DFT results

Task: estimate the LAK on r2SCAN geometries result for GaAs (F-43m) at 6.25% Zr occupancy of the Ga site (1.4×10²¹ Zr atoms per cm³) (periodic array of neutral dopants, at the undoped r2SCAN lattice, no spin-orbit coupling) (remark: not checked against measurements).
Answer: valence-band shift ΔE_v relative to the undoped crystal, aligned at the host cores -0.205 eV, unfolded spectral weight of the valence band maximum 90 %, proportion of the VBM wavefunction residing on Zr 5.4 %, minority-minus-majority spin splitting of the valence band maximum (VBM) 0.016 eV, E_C(doped) − E_C(undoped) with the host cores aligned 0.115 eV and CBM spectral weight 86 %

Task: estimate the HISS result for Cl on O's site in amorphous In-Zn oxide (In:Zn = 2:1) (at an O site originally bonded to Zn at 1.96 Å, Zn at 2.04 Å, In at 2.13 Å, In at 2.20 Å) (remark: a learned potential made the glass; not checked against measurements; one site in one model).
Answer: reaction energy ΔE for V_O (charge 0) + ½Cl₂ → filled site (charge +1) with E_F at the conduction band minimum (negative if favourable) -2.04 eV and reaction energy ΔE for V_O (charge +2) + ½Cl₂ → filled site (charge +1) with E_F at the conduction band minimum (negative if favourable) -2.08 eV

Q: What does r²SCAN give for an interstitial O atom complexed with a substitutional N dopant (Oᵢ–N_Ge) in germanium (at the measured lattice, charge -1, C1 symmetry, atom: the defect's O, with 2 Ge as neighbours)?
A: The ∠(Ge–O–Ge) is 137 °.

Q: What does HSE give for an As vacancy near the Al₂O₃/Ga-terminated GaAs(001) interface (4.7 Å into the GaAs from interface 1, the upper cation-terminated (001) face of GaAs against Al2O3, at a site bonded to 4 Ga) (remark: one site in one model; one charge is only metastable; this method missed its lab check)?
A: The optical (vertical) defect level for charge +2 → +1, referenced to the valence band edge of GaAs is 0.49 eV, the structural relaxation energy after vertical charging, q = +2 to q = +1 is 0.76 eV and the configuration coordinate displacement ΔQ for the +2/+1 transition is 13.4 amu^½ Å.

Task: estimate the HSE06 ΔSCF on r2SCAN+rVV10 geometries result for a surface O atom (bonded to H and Hf, and to Ta of the adsorbate; donating an H bond to O; 1.7 Å below the adsorbate-free surface's top heavy atom) beside the adsorbed product of the step O-H* + TaCl5 → O-TaCl4* + HCl on amorphous HfO₂ bearing 6.7 OH groups per square nanometer (coverage 0.84 per nm²) (remark: its lab check passed, but had no case like this; one small patch, and a learned potential made the glass; the product may have lower forms).
Answer: BE(O 1s) relative to E_vac of the surface prior to adsorption (single-line experimental calibration) 536.43 eV and O 1s BE shift from the substrate signal 2.08 eV

Q: What does r2SCAN + harmonic transition-state theory give for a gallium dangling bond back-bonded to three arsenic atoms near the interface of Al₂O₃ with the (110) surface of In₀.₅Ga₀.₅As (0.8 Å into the In0.5Ga0.5As from interface 2, the lower (110) face of In0.5Ga0.5As against Al2O3, total charge +1, reaction: Ga-H + H in a bond of the channel → bare Ga + H2) (remark: one path at one site in one model; the bonds that change differ from those named; only H's modes are counted; no tunnelling; not checked against measurements)?
A: The hydrogen-to-deuterium isotope effect on the forward reaction rate at 125 °C is 2.9, the hydrogen-to-deuterium isotope effect on the forward reaction rate at 400 °C is 2.0, the ratio of reverse rate constants for H and D, k_r(H)/k_r(D), at 125 °C is 4.0 and the ratio of reverse rate constants for H and D, k_r(H)/k_r(D), at 400 °C is 2.7.

Task: estimate the PBEsol on HSE06 geometries result for Y substituting for Hf (YHf) in hafnon (hafnium silicate) (charge 0, spin 1/2, about C1 symmetry, nucleus: Si with 4 O at 1.60 to 1.66 Å, 1.66 Å from the atom with the most spin) (remark: the defect's images may have set the spin's place; the isotropic part lacks core polarization).
Answer: ²⁹Si a_iso 17.0 MHz and b(²⁹Si) (A∥ = a + 2b) -0.59 MHz

Task: estimate the HSE result for Os substituting for Mg (OsMg) in magnesium oxide (charge +3, spin 3/2, about Oh symmetry, nucleus: O with 1 Os at 1.96 Å and 5 Mg at 2.17 to 2.33 Å, 1.96 Å from the atom with the most spin, mean of 6 alike).
Answer: ¹⁷O A_iso -3.47 MHz, ¹⁷O anisotropic hfi parameter (A∥ − a)/2 4.30 MHz, electric quadrupole interaction constant eQV_zz/h of O-17 -4.04 MHz, asymmetry parameter η 0.00, integrated spin magnetization in the atom's Voronoi volume 0.141 electrons and s-projected spin magnetization within the atom's PAW sphere 0.002 electrons

Q: What does r²SCAN give for Ti migration by the vacancy mechanism in Nb2N in P-31m (on Nb's site, paired with a vacancy of Nb)?
A: The net atomic charge of Ti from Bader analysis, lowest-energy state is 1.29 e, the μ(Ti) in the lowest-energy state is 0 μ_B, the relaxation volume in the lowest-energy state is -5.9 Å3 and the shortest Ti-N distance in the lowest-energy state is 2.11 Å.

Q: What does HSE06 on r2SCAN geometries give for a Ga atom (bonded to 5 O; to 4 O without the defect; 3.72 Å from the defect) at interstitial H (charge +1; as a hydroxyl; nearest metals Ga at 2.5 Å, In at 2.7 Å, In at 2.9 Å, Zn at 3.1 Å and Ga at 3.1 Å) in amorphous indium gallium zinc oxide with an atomic ratio of In:Ga:Zn = 2:3:1 (remark: such values missed their lab check; a learned potential made the glass)?
A: The ⁷¹Ga quadrupolar coupling constant C_Q is 11.0 MHz.

Task: estimate the RPBE ΔSCF on r2SCAN+rVV10 geometries result for an F atom (bonded to I, and to Cu of the surface; F-I 2.13 Å, F-surface Cu 2.12 Å; one of 2 alike) of intact adsorbed IF5 on clean Cu(111) surface (coverage 1.14 per nm²) (remark: not checked against measurements; partly dissociated, with a bond stretched by over 18%).
Answer: ΔE_B(F 1s) + Φ(adsorbate-free surface), relative to the average over 5 F bonded to I in gaseous IF₅ -4.97 eV

Task: estimate the RPBE//rev-vdW-DF2 result for cyclo[CH(SiH₃)CHCHCHCH]* decomposition to (Cp)* and SiH₃* over Si-terminated HfSi(210) (indexed with b < c < a) (remark: not checked against measurements).
Answer: surface reaction energy ΔE, each adsorbate in its own cell -0.63 eV

Task: estimate the PBEsol ΔSCF on r2SCAN+rVV10 geometries result for an N atom (in C6H20N4Ta; bonded to 2 H and Ta; accepting an H bond from O) of the adsorbed product of the step O-Ta(NMe2)4* + NH3 → O-Ta(NH2)(NMe2)3* + HNMe2 (earlier: Ta(NMe2)5 binds at O-H and loses NMe2 as HNMe2) on α-cristobalite SiO₂(101) with 4.9 Q³ silanols/nm² (coverage 0.61 per nm²) (remark: not checked against measurements; the product may have lower forms).
Answer: N 1s BE shift from N with 3 bonded H neighbors in NH₃ vapor -2.00 eV

Q: What does r²SCAN give for an O atom (bonded to 3 In and 1 Zn; to 4 In without the defect; 3.85 Å from the defect) at an O vacancy holding two H (charge +2; as one H on metal and a hydroxyl; the missing O was bonded to 3 In and 1 Ga; nearest metals Ga at 1.8 Å, In at 2.2 Å, In at 2.5 Å, In at 2.8 Å and In at 3.6 Å) in amorphous In-Ga-Zn oxide (In:Ga:Zn = 10:1:1) (remark: such values missed their lab check; a learned potential made the glass; includes a lasting rearrangement of the glass)?
A: The nuclear quadrupole coupling constant C_Q of ¹⁷O is -2.15 MHz and the electric field gradient asymmetry parameter is 0.50.

Task: estimate the ωB97M-V/SMD//B3LYP-D4 result for silicon–bromine bond cleavage by HF in aqueous media on a halogen-etched silicon surface modeled as a Si(SiH₃)₃–Br cluster (6 further explicit waters, etchant at 1 mol/L, associative path) (remark: this method missed its lab check).
Answer: ΔE_el(separated reactants → intermediate adduct) -80.2 kJ/mol, electronic energy of the transition state involving 2 hydrogen transfers (TS2) referenced to the infinitely separated reactants -71.9 kJ/mol and E_elec(PC) rel. to isolated reactants -89.3 kJ/mol

Task: estimate the LAK on r2SCAN geometries result for a hydroxyl's H at interstitial H (charge -1; with two electrons trapped on metals) in amorphous InGaZnO₄ with a low mass density of 4.75 g cm⁻³ (remark: such values missed their lab check, which had only other elements; a learned potential made the glass; some sites may ionize in a larger cell; some sites aren't minima in HSE06; some sites include a lasting rearrangement of the glass; most sites are probably less stable than at charge +1).
Answer: mean abs(C_Q) for ²H over 34 sites 0.257 MHz, minimum magnitude of the ²H quadrupolar coupling constant C_Q over 34 sites 0.158 MHz, ²H quadrupole coupling e²qQ/h (C_Q), largest magnitude among 34 sites 0.320 MHz and site-to-site variation in the absolute ²H quadrupole coupling constant C_Q (1σ, 34 sites) 0.048 MHz

Q: What does LAK on r2SCAN geometries give for a Zn atom (bonded to 4 O at 1.95 to 2.06 Å) in amorphous In-Zn oxide (In:Zn = 1:5) (defect-free, quenched sample 5) (remark: such values missed their lab check; a learned potential made the glass)?
A: The QCC C_Q for Zn-67 is 18.2 MHz.

Task: estimate the ωB97X-D3(BJ) result for gaseous NbPhF4⁺ (doublet, cation of: tetrafluoro(phenyl)niobium).
Answer: zero-point vibrational energy (ZPVE) 2.669 eV

Q: What does PBEsol + Kubo-Greenwood give for a random distribution of aluminum vacancies in cubic cobalt aluminide in Pm-3m, cubic (6.1 per 100 lattice sites, or 12% of the Al sites, begun with parallel moments, atoms at rest, averaged over directions) (remark: not fully relaxed)?
A: The single-spin-channel residual resistivity ρ_0 (spin parallel to the initial magnetisation) is 81 uOhm cm and the spin-resolved residual resistivity for spin opposite to the starting magnetization is 130 uOhm cm.

Task: estimate the r2SCAN+rVV10 result for the etch step *Al + *NH + HF(g) + HF(g) → *Al-F + *NH-H + HF(g) (HF splitting its H-F bond over Al and NH, with a second HF as the proton's relay) on (10-10)-oriented AlN with one Al–OH bond per surface Al and one N–H bond per surface N (0.93 nm² cell) (remark: other bonds change too; the saddle covers only a later part of the step; the surface is metastable, as it has a lower form).
Answer: Al-F distance at the transition state (a bond that the reaction forms) 2.61 Å, F-H distance at the transition state (a bond that the reaction forms) 1.12 Å, N-H distance at the transition state (a bond that the reaction forms) 1.02 Å, transition-state F-H bond length, shorter of the two bonds broken 1.17 Å and F···H distance in the TS, longer of the two bonds that break 1.97 Å

Task: estimate the B2GP-PLYP-D3(BJ)//ωB97X-D3(BJ) result for the gas-phase dissociative ionization e⁻ + BMe2(CH2SiMe3) → BMe2⁺ + CH2SiMe3 + 2 e⁻ (remark: not checked against measurements).
Answer: thermodynamic threshold (T = 0 K) 10.42 eV

Task: estimate the HSE result for Ge substituting for Si complexed with F substituting for C (GeSi–FC) in 4H-silicon carbide in P6₃mc, hexagonal (in its lowest form at each charge) (remark: not checked against measurements).
Answer: relaxation volume ΔV_rel of the +3 charge state, Fermi energy at the valence band edge 7.4 Å3, relaxation volume ΔV_rel of the +3 charge state, Fermi energy at the conduction band edge 8.5 Å3, sensitivity of the defect formation energy to biaxial tensile strain in the (001) plane, charge state +3, electron chemical potential at the VBM -314 meV/%, minimum ∂E_form/∂ε over orientations, uniaxial tension along [100] with lateral relaxation, charge state +3, Fermi level at E_v -137 meV/% and maximum strain derivative of the defect formation energy over orientations, uniaxial tension along [100], charge state +3, Fermi level at the VBM -118 meV/%

Q: What does r2SCAN on HSE06 geometries give for an interstitial H atom complexed with Zr substituting for Al (Hᵢ–Zr_Al) in corundum (alumina) (charge -2, spin 1, about C3 symmetry, nucleus: O with 4 Al at 1.84 to 2.00 Å, 3.21 Å from the atom with the most spin, mean of 3 alike)?
A: The electric quadrupole interaction constant eQV_zz/h of O-17 is 2.12 MHz and the integrated spin magnetization in the atom's Voronoi volume is 0.027 electrons.

Q: What does r²SCAN give for normal-density amorphous SiO₂ prepared by bond switching with a single Mo interstitial (charge 0, mean over cells' lowest sites) (remark: the glass is a bond-switching model)?
A: The Bader charge of Mo is 0.99 e and the net spin magnetization is 4 μ_B.